Calculations on the gas-phase reaction CF3C(O)CCOH → CF3C(O)CCO + H with CCSD(T)//PBE0-D3(BJ) (remark: not checked against measurements) yield a molar enthalpy of reaction at 298 K of 303.8 kJ mol⁻¹.
Calculations on the reaction MoCp2H2 → MoH(C5H5)2* + H* (MoCp2H2 = bis(cyclopentadienyl)dihydridomolybdenum) on clean (111) surface of platinum (1.07 nm² cell) with r2SCAN+rVV10 (remark: its electronic state is in doubt) yield a transition-state Bader charge of the reacting Pt atom of -0.19 e, a transition-state Bader charge of the reacting Mo atom of 1.38 e and a transition-state Bader charge of the reacting H atom of 0.00 e.
With ωB97M-V/SMD//B3LYP-D4, we obtain for Hf–N bond cleavage in Hf(OH)₃-NH₂ (a cluster model of an oxidized hafnium nitride surface) by HF₂⁻ in aqueous solution (3 further explicit waters, etchant at 1 mol/L, a path on which the metal first binds the new group) (remark: this method missed its lab check; includes the metal's uptake of water; the metal may hold too few waters) an electronic energy of the exit-channel complex relative to the separated-reactant asymptote of -248.4 kJ mol⁻¹.
With r2SCAN on r2SCAN+rVV10 geometries, we obtain for a C atom (bonded to 3 H and C; one of 2 alike) of intact adsorbed iPrOH on Ru(0001), with a quarter layer of O in hcp hollows (2×2) (coverage 0.99 per nm²) an initial-state Bader charge of C (no core hole) of 0.01 e and an initial-state ΔBE(C 1s) range across like atoms (max − min) of 0.15 eV.
Calculations on the C-Zn pair (C_Si–Zn_Si) in c-Si (charge -2, atom: C with 3 Si at 1.93 Å and 1 Zn at 2.17 Å, part of the defect) with HSE06 ΔSCF on r2SCAN geometries (remark: such values missed their lab check; one k-point can split like atoms by about 0.3 eV) yield a C 1s core-level binding energy shift relative to substitutional C on the Si site in charge state 0 of -1.55 eV.
Calculations on the etch step (*O)3Si(CH3) + HF(g) → (*O)2SiF(CH3) + *OH (HF breaking the Si-O back bond) on single-silanol-terminated (101) surface of α-cristobalite SiO₂ with a hydroxyl density of 4.9 nm⁻² (1.63 nm² cell) with HSE06-D3(BJ)//r2SCAN+rVV10 with a ωB97M-V cluster correction (remark: not checked against measurements) yield an adsorption energy ΔE_ads of the unreacted species (more negative = more strongly bound) of -0.59 eV and a reaction energy from separated reactants to product of 0.58 eV.
Calculations on heavily arsenic-doped silicon (Fd-3m, 3.12% of sites substituted, 1.5×10²¹ cm⁻³) (periodic array of neutral dopants, at the undoped r2SCAN lattice, no spin-orbit coupling) with TASK on r2SCAN geometries (remark: not checked against measurements) yield a number of free electrons donated by each dopant atom of 1.
With HSE06 on r2SCAN+rVV10 geometries, we obtain for the (110) 180° DW in the tetragonal phase of PbTiO₃ (at -1% biaxial strain across the polar axis) (remark: not checked against measurements; may not be converged with the cell's length) a domain-wall motion barrier per unit wall area of 249.8 mJ/m².
With transition-state theory on rev-vdW-DF2//r2SCAN+rVV10, we obtain for the reaction Hf(NEtMe)4 → HfC12H32N4(H)* (in which the surface's O-H bond parts, with what it took from the surface in brackets; Hf(NEtMe)4 = tetrakis(ethylmethylamido)hafnium) at a full inhibitor layer of aniline (bound by aniline + OH* → C6H6N* + H2O; 4.2 per nm²), less one molecule per cell, on amorphous HfO₂ with 6.7 OH per 100 Å² of surface (1.19 nm² cell, gas at 10 Pa) (remark: not checked against measurements; one patch of a glass that a learned potential made; with estimated vibrations) a log10(k_−1/s⁻¹) for the reverse step at 250 °C of 10.2.
Calculations on an O atom (bonded to 3 In; 3.07 Å from the defect) at an O vacancy (charge 0; the missing O was bonded to 3 In and 1 Zn; nearest metals Zn at 1.9 Å, In at 2.0 Å, In at 2.1 Å, In at 2.3 Å and In at 3.7 Å) in amorphous In-Ga-Zn-O (In:Ga:Zn = 4:1:1) with HSE06 on r2SCAN geometries (remark: such values missed their lab check; a learned potential made the glass; it may ionize in a larger cell; the sign means little, as η is near 1) yield a ¹⁷O quadrupole coupling C_Q (eQV_zz/h) of 2.48 MHz.
Calculations on [Cu(C₂H₃N₃)(H₂O)₂]+ (solvent: water) (T-shaped, singlet, ligand bound by 1 ring N, protonated at ring N; ligand, in any protonation state: 1,2,4-triazole) with ωB97M-V/SMD//B3LYP-D4 with 12 explicit outer waters (remark: a structure keeps a stray imaginary mode) yield a total IAO charge on the outer water molecules of 0.25 e.
With PBE0-D3(BJ), we obtain for the gas-phase reaction ZrCl3(NHMe) → ZrHCl3 + HN=CH2 an imaginary frequency of the transition state (absolute value) of 215 cm-1, a transition-state C-H bond length (bond being broken) of 2.169 angstrom, a transition-state Zr-N bond length (bond being broken) of 2.340 angstrom and a d(Zr-H) of the forming bond in the transition state of 1.868 angstrom.
Calculations on a surface Al atom (bonded to 3 O and H; 0.3 Å above the adsorbate-free surface's top heavy atom) beside intact adsorbed SiHMe3 on clean α-Al₂O₃(0001) surface (coverage 0.73 per nm²) with r2SCAN+rVV10 (remark: at best metastable, as a reacted form is lower) yield an aluminum–oxygen bond length of 1.71 angstrom and an aluminum–hydrogen bond length of 1.79 angstrom.
With DLPNO-CCSD(T)/CBS//B3LYP-D4 plus ωB97M-V/SMD solvation, we obtain for the transformation of SiF₃(SnH₃) plus H₂O₂ into SiF₃(OSnH₃) plus H₂O under aqueous conditions (undissociated molecules at 1 mol/L in pure water, no explicit solvent) (remark: checked against only a few measurements) a ΔG_rxn at 25 °C of -489.3 kJ mol⁻¹.
With ωB97M-V//ωB97X-D3(BJ), we obtain for the SnCl(NH₃) + Cl⁺ + 2e⁻ channel in the electron ionization of gas-phase SnCl₂(NH₃) (remark: not checked against measurements) a thermochemical onset at 0 K of 17.15 eV.
With ωB97M-V without VV10//ωB97X-D3(BJ), we obtain for gaseous TeH(vinyl) (name: hydrido(vinyl)tellurium) a μ of 0.80 D.
With DFT (r2SCAN), we obtain for an O atom (neighbours Ga at 1.84 Å (which has 5 O), In at 2.08 Å (6 O), In at 2.25 Å (6 O); 2.83 Å from the defect) at interstitial H (charge 0; as H on metal; nearest metals In at 2.1 Å, Ga at 2.7 Å, In at 2.8 Å, In at 3.2 Å and Ga at 3.2 Å) in amorphous In-Ga oxide (In:Ga = 2:1) (remark: a learned potential made the glass; the structure isn't a minimum in HSE06; this form is never the stable one in HSE06) a one-third of the trace of the ¹⁷O hyperfine tensor of -11.2 MHz, a smallest-magnitude principal component of the oxygen-17 hyperfine interaction of -4.0 MHz, a ¹⁷O hyperfine tensor eigenvalue of second-largest magnitude of -4.2 MHz and a principal value of A(¹⁷O) with the largest magnitude of -25.4 MHz.
Calculations on an O atom (bonded to 1 In and 2 Ga; to 2 In and 1 Ga without the defect; 2.84 Å from the defect) at interstitial H (charge -1; as H on metal; nearest metals In at 1.8 Å, Ga at 2.1 Å, Ga at 2.6 Å, Ga at 2.8 Å and Ga at 2.8 Å) in InGaZnO₄ quenched into the amorphous state at 3 K ps⁻¹ with DFT (r2SCAN) (remark: such values missed their lab check; a learned potential made the glass; usually not the lowest form at this charge; includes a lasting rearrangement of the glass) yield a ¹⁷O quadrupole coupling C_Q (eQV_zz/h) of 2.82 MHz and a ηQ of 0.81.
With B3LYP-D4/C-PCM, we obtain for the third transition state in the aqueous cleavage of the Sn-O bond of Sn(OH)3-OGa(OH)2(H2O) (a cluster model of an oxide of In, Ga, Zn or Sn, such as IGZO or ITO) by H3PO4 (3 further explicit waters, etchant at 1 mol/L, a path on which the metal first binds the new group; at this point: Sn-O forms) a Sn–O(leaving group) distance of 2.123 angstrom, a modulus of the imaginary frequency ωi of 60 cm-1, a r(Sn–O, forming) of 2.859 angstrom and an angle between the forming bond and the leaving-group bond of 90 °.
With transition-state theory on r2SCAN+rVV10, we obtain for the reaction Mo(CO)6 → Mo(CO)5* + CO* at a full inhibitor layer of C6H6 (bound by C6H6 → C6H5* + ½ H2; 2.6 per nm²) on bare Mo(110) (1.54 nm² cell, gas at 10 Pa) (remark: not checked against measurements; from a constrained structure, not a true saddle; the inhibitors move aside, over an unknown barrier; the rate leaves out the wait in a deeper state, so may be far too fast; the top may be a constrained point on the way into the layer; with estimated vibrations) a log10 of the net rate per site in s⁻¹ at 150 °C, for this reaction in the absence of competing ones of -4.9, a log10 of the net rate per site in s⁻¹ at 250 °C, for this reaction in the absence of competing ones of -4.3 and a log10 of the net rate per site in s⁻¹ at 350 °C, for this reaction in the absence of competing ones of -3.9.
Calculations on the reaction C2H2(g) → C2H2* (addition to dangling bonds; one C atom bonds to each site) at neighbouring atoms of two dimers in one row (bare Ge and bare Ge) on clean Ge(001)-(2×1) surface (2.56 nm² cell) with transition-state theory on RPBE//r2SCAN+rVV10 (remark: r2SCAN+rVV10 missed its lab check on barriers) yield a log10(rate/s⁻¹) per free site from the gas at 1 Torr, 300 °C of -5.2, a log10(rate/s⁻¹) per free site from the gas at 1 Torr, 400 °C of -4.1 and a log10(rate/s⁻¹) per free site from the gas at 1 Torr, 500 °C of -3.3.
Calculations on a Ga vacancy (V_Ga) in monoclinic Ga₂O₃ (on the Ga site with 4 O neighbours at a mean 1.84 Å, net spin 3 μB at charge +2 and 2 μB at charge +1) with DFT (r2SCAN) (remark: the same atoms are lower as another defect; the spin is unsure; one charge would lose its carrier to a band; from an extrapolated curve; such values missed their lab check) yield an E(q = +2, Req of q = +1) − E(q = +2, Req of q = +2) of 0.99 eV.
Calculations on breaking of the Si–O bond in the SiO₂ model compound Si(OH)₃-OSiH₃ by HF combined with ethanoic acid under aqueous conditions (3 further explicit waters, etchant at 1 mol/L, its parts already together, associative path) with ωB97M-V/SMD//B3LYP-D4 (remark: this method missed its lab check; in ωB97M-V/SMD it lies below a neighboring minimum, so is no barrier from that side) yield a Gibbs free energy of the second transition state (H transfer) relative to the separated reactants at 25 °C of 28.7 kJ mol⁻¹ and a fourth transition-state free energy with respect to infinitely separated reactants (silicon–oxygen bond cleavage, 25 °C) of 38.1 kJ mol⁻¹.
With PBE0-D3(BJ)//ωB97X-D3(BJ), we obtain for the gas-phase ion-pair formation e⁻ + Ir(acac)(CO) → Ir(CO)⁺ + acac⁻ + e⁻ (acac: acetylacetonato) (remark: not checked against measurements) a thermochemical onset at 0 K of 9.46 eV.
With r2SCAN with half a core hole, we obtain for an O atom (neighbours Zn at 1.93 Å (which has 4 O), In at 2.09 Å (4 O), In at 2.29 Å (5 O), Zn at 2.42 Å (5 O); 2.71 Å from the defect) at an O vacancy (charge +2; the missing O was bonded to 2 In and 1 Ga; nearest metals In at 2.2 Å, Ga at 2.7 Å, Zn at 2.7 Å, In at 2.7 Å and Zn at 3.0 Å) in amorphous In-Ga-Zn oxide (In:Ga:Zn = 2:1:1) (1 eV broadening, energy scale calibrated to ZnO's measured peak) (remark: not checked against measurements; a learned potential made the glass) a maximum cross-section σ_max of the 1st of 5 O K-edge absorption peaks of 1.03 Mb, a maximum cross-section σ_max of O K-edge absorption peak 2 of 5 of 0.91 Mb, an oxygen K-edge X-ray absorption cross section at peak 3 of 5 of 0.71 Mb, an absolute height of the 4th of 5 oxygen K-edge XAS peaks of 0.61 Mb and an absolute height of the 5th of 5 oxygen K-edge XAS peaks of 0.53 Mb.
With rev-vdW-DF2//r2SCAN+rVV10, we obtain for the reaction AsH3(g) → AsH2* + H* (dissociative adsorption) at the two atoms of one dimer (bare Ge and bare Ge) on bare Si₀.₇₅Ge₀.₂₅(001)-2×1 surface, epitaxially strained to silicon (−1.0%) (2.36 nm² cell) (remark: r2SCAN+rVV10 missed its lab check on barriers; one random arrangement of the alloy; the adsorbed state is at another site) an Ea (relative to the adsorbed state) of 0.87 eV.
Calculations on HCO* → CO* + H* on Ir(211) with harmonic transition-state theory on optB88-vdW//rev-vdW-DF2 (remark: the same calculation in rev-vdW-DF2 missed its lab check on barriers; the saddle is mainly another motion than the bond's breaking) yield a log10 of the forward rate constant in s⁻¹ at 200 °C of 8.8, a log10 of the forward rate constant in s⁻¹ at 300 °C of 9.7, a log10 of the forward rate constant in s⁻¹ at 400 °C of 10.4 and a log10 of the reverse rate constant in s⁻¹ at 300 °C, per site at unit coverages of -1.5.
With HSE06 on r2SCAN+rVV10 geometries, we obtain for Sc_Al + Sc_Al defect pair at the 180° domain wall parallel to (112̄0) in hexagonal wurtzite AlN (the armchair inversion boundary, charge 0, defect at (0.333, 0.667, 0) and (-0.333, 0.333, -0.5) of the non-polar parent's cell, one defect per 107 Å² of wall) (remark: not checked against measurements) a binding energy between defect and domain wall, Eb > 0 for attraction of 0.118 eV and an abs(E_domain 1 − E_domain 2) of the defect of 0.000 eV.
With DFT (PBEsol), we obtain for random vacancies on the Si sublattice of IrSi (space group Pnma, #62) (3.0 per 100 lattice sites, or 6% of the Si sites) (remark: a cell changed shape, which a film might not allow) a d_min(Si–Si) of 2.54 angstrom, a shortest Si–Ir distance of 2.31 angstrom and a d_min(Ir–Ir) of 2.79 angstrom.
Calculations on Co at the Al position (Co_Al) in AlMo₃ (space group Pm3̄n, #223) with DFT (r2SCAN) yield a defect relaxation volume (216-site supercell) of -2.1 Å³, a separation between the defect atom and its nearest Mo neighbour of 2.74 angstrom, a Bader charge of the Co defect atom of -0.38 e and a m_loc(Co defect), sign relative to the total moment of the cell of 1.82 μ_B.
With rev-vdW-DF2, we obtain for PhSH adsorbed on W(110), with half a layer of O in threefold hollows (2×1) (coverage 0.88 per nm², intact) (remark: not checked against measurements) an adsorption energy E_ads (negative = exothermic) of -1.18 eV.
Calculations on the acid-hydrolytic rupture of the Si–N linkage of Si(NH₂)(OH)₂-N(SiH₃)₂ (a molecular model of silicon nitride) by H₃O⁺ in aqueous media (3 further explicit waters, etchant at 1 mol/L, associative path) with ωB97M-V/C-PCM//B3LYP-D4 (remark: this method missed its lab check) yield a fourth transition-state free energy with respect to infinitely separated reactants (silicon–nitrogen bond cleavage, 25 °C) of -9.4 kJ mol⁻¹ and a product-complex free energy at 25 °C, referenced to the free reactants of -27.2 kJ mol⁻¹.